First-principles data

We ran HSE06 hybrid DFT on YCoGe₂ (No. 63) and found that its density of states N(E) averaged over approximately EF ± 0.2 eV is 0.331 states/eV per atom. When the (110) surface of Fe5AlSi4 (P4/mmm) (7.8 Å film) is calculated with HSE12s, the density of states N(E) averaged over approximately EF ± 0.2 eV is 0.210 states/eV per atom. When a (001) slab of La₅RuTe₄ (≈10-Å-thick layer with the outermost Ru substituted by Fe, indices in the ordered crystal's lattice basis) is calculated with HSE06 hybrid DFT, the density of states N(E) averaged over approximately EF ± 0.2 eV is 0.447 states/eV per atom. When Au₅Zn₄Ge (No. 123) is calculated with HISS, the density of states N(E) averaged over approximately EF ± 0.2 eV is 0.197 states/eV per atom. When a (101̄0) slab of TiPdAl (No. 194) (3.8 Å thick layer) is calculated with HSE06 hybrid DFT, the density of states N(E) averaged over approximately EF ± 0.2 eV is 0.880 states/eV per atom. When a (101̄0) slab of Y₃Se₂ (No. 167) (7.9 Å thick layer) is calculated with HSEsol, the density of states N(E) averaged over approximately EF ± 0.2 eV is 0.538 states/eV per atom. When a (101̄0) slab of Ru₅Ir (No. 189) (16.2 Å thick layer) is calculated with SCAN+rVV10, the density of states N(E) averaged over approximately EF ± 0.2 eV is 1.126 states/eV per atom. When a (001) film of Ge3Te4 (about 12 Å thick) is calculated with HSE06 hybrid DFT, the density of states N(E) averaged over approximately EF ± 0.2 eV is 0.255 states/eV per atom. We ran DFT (PBEsol) on a (110) slab of IrCu₈ (No. 139) (10.8 Å thick layer) and found that its density of states N(E) averaged over approximately EF ± 0.2 eV is 0.476 states/eV per atom. We ran HSE06 hybrid DFT on a (110) slab of MgRhSb (No. 216) (8.7 Å thick layer) and found that its density of states N(E) averaged over approximately EF ± 0.2 eV is 0.420 states/eV per atom. When Ti₂W (No. 11) is calculated with TM, the density of states N(E) averaged over approximately EF ± 0.2 eV is 1.385 states/eV per atom. When the (100) surface of CaAuBi2 (P4/nmm) (11.7 Å film) is calculated with r2SCAN meta-GGA, the density of states N(E) averaged over approximately EF ± 0.2 eV is 0.440 states/eV per atom. When the (110) surface of ZrNb4Mn5 (P4/mmm) (6.5 Å film) is calculated with DFT-LDA, the density of states N(E) averaged over approximately EF ± 0.2 eV is 1.125 states/eV per atom, the electron spin polarization in an energy window around EF is -39.57 % and the maximum spin magnetic moment on a single atom is 1.695 μB. When Hf₂Nb₂CN₂ (No. 44) is calculated with HSE03, the density of states N(E) averaged over approximately EF ± 0.2 eV is 0.293 states/eV per atom. When a sheet of MoVTe4 (Cm) (1 layer) is calculated with vdW-DF2 (remark: doubtful), the density of states N(E) averaged over approximately EF ± 0.2 eV is 0.486 states/eV per atom. When Mg₅La₂Y (No. 139) is calculated with HSE06 hybrid DFT, the density of states N(E) averaged over approximately EF ± 0.2 eV is 0.698 states/eV per atom. When VMo₆ (No. 166) is calculated with DFT (PBEsol), the density of states N(E) averaged over approximately EF ± 0.2 eV is 0.524 states/eV per atom, the polycrystalline shear modulus in the Voigt-Reuss-Hill approximation is 123.7 GPa, the VRH Young's modulus is 322.2 GPa, the elastic stiffness constant C11 is 428.2 GPa, the elastic stiffness constant C12 is 179.8 GPa and the elastic stiffness constant C13 is 203.9 GPa. When a (112̄0) slab of Ag₃Al (around 9 Å in thickness) is calculated with DFT-LDA, the density of states N(E) averaged over approximately EF ± 0.2 eV is 0.321 states/eV per atom. We ran HSE06 hybrid DFT on a (101) slab of CaNi₂Cu₄ (No. 139) (7.6 Å thick layer) and found that its density of states N(E) averaged over approximately EF ± 0.2 eV is 0.345 states/eV per atom. We ran rev-vdW-DF2 on a (110) slab of La₃Cu₂Zn (No. 123) (5.1 Å thick layer) (remark: doubtful) and found that its density of states N(E) averaged over approximately EF ± 0.2 eV is 1.409 states/eV per atom. When Ru₅Rh (No. 187) is calculated with optB88-vdW, the density of states N(E) averaged over approximately EF ± 0.2 eV is 0.900 states/eV per atom. We ran DFT (PBEsol) on RhCo₃Pt (No. 160) and found that its density of states N(E) averaged over approximately EF ± 0.2 eV is 1.252 states/eV per atom, its electron spin polarization in an energy window around EF is -31.22 %, its polycrystalline shear modulus in the Voigt-Reuss-Hill approximation is 120.7 GPa, its VRH Young's modulus is 311.4 GPa, its elastic stiffness constant C11 is 459.5 GPa and its elastic stiffness constant C12 is 166.3 GPa. When a (101) slab of LaSc₅Zn₄ (≈10-Å-thick layer with the outermost Sc substituted by Mg, indices in the ordered crystal's lattice basis) is calculated with HSE06 hybrid DFT, the density of states N(E) averaged over approximately EF ± 0.2 eV is 0.625 states/eV per atom. We ran rVV10 on a two-dimensional crystal of HfSeTe (No. 6) (1-layer slab) and found that its density of states N(E) averaged over approximately EF ± 0.2 eV is 0.148 states/eV per atom. When the (100) surface of SrPtAuAl5 (Imm2) (6.2 Å film) is calculated with r²SCAN+D3(BJ)-ATM (remark: doubtful), the density of states N(E) averaged over approximately EF ± 0.2 eV is 0.377 states/eV per atom. When the (001) surface of Te (Pm-3m) (9.5 Å film) is calculated with MVS, the density of states N(E) averaged over approximately EF ± 0.2 eV is 0.500 states/eV per atom. When a (100) slab of Sr₂Ga₃ (No. 43) (10.4 Å thick layer) is calculated with DFT (PBEsol), the density of states N(E) averaged over approximately EF ± 0.2 eV is 0.557 states/eV per atom. We ran DFT (PBEsol) on a (0001) slab of Cu₂HfP₂ (No. 164) (12.1 Å thick layer) and found that its density of states N(E) averaged over approximately EF ± 0.2 eV is 0.172 states/eV per atom. We ran HSE12 on NbNiCuAl (F-43m) and found that its density of states N(E) averaged over approximately EF ± 0.2 eV is 0.344 states/eV per atom and its average electron speed at the Fermi level is 6.136 10⁵ m/s. We ran r2SCAN meta-GGA on a (100) slab of Pt₄Zn₃Ga (No. 139) (6.0 Å thick layer) and found that its density of states N(E) averaged over approximately EF ± 0.2 eV is 0.367 states/eV per atom. When Ag₃Al₄ (No. 166) is calculated with TASK, the density of states N(E) averaged over approximately EF ± 0.2 eV is 0.271 states/eV per atom. When a (112̄0) slab of Hf₃TiBi₂P₂ (No. 156) (7.5 Å thick layer) is calculated with HSE06 hybrid DFT, the density of states N(E) averaged over approximately EF ± 0.2 eV is 0.474 states/eV per atom.